| formula | symmetry | system | method | remark | result |
|---|---|---|---|---|---|
| Ag4Cu | - | (001) slab, ~11 Å thick ({103} of the parent tetragonal lattice) | BEEF-vdW | - | computed bandgap 0.00 eV |
| Mg4CuIn | C2/c, No. 15 | - | r²SCAN+SOC | doubtful: it includes the strain energy of another functional's geometry | E_form -0.09 eV atom⁻¹ |
| monoclinic V6C5 (110) | C2/m, No. 12 | slab thickness = 12.5 Å | vdW-DF2 | doubtful: it includes the strain energy of another functional's geometry | γ_surf 2.43 J m-2 |
| Zr8N2O | C2/m | (010) surface, 3.8 Å film | HSE06 | - | workfunction 3.13 eV |